Compound  System  Theory  Remark  ΔE_rxn per additional molecule for a coverage change from 3.04 to 3.64 nm⁻² (exothermic if negative) [eV]  ΔE_rxn per additional molecule for a coverage change from 3.64 to 4.55 nm⁻² (exothermic if negative) [eV]
bare Cu(111)  ordered monolayer of the thiol C12H23F3S (R-SH → RS* + ½ H2, R = 12,12,12-trifluorododecyl)  optB88-vdW on rev-vdW-DF2 geometries  not checked against measurements; without the metal adatoms that real thiolates bind; a small difference, which magnifies errors  -2.4  -2.6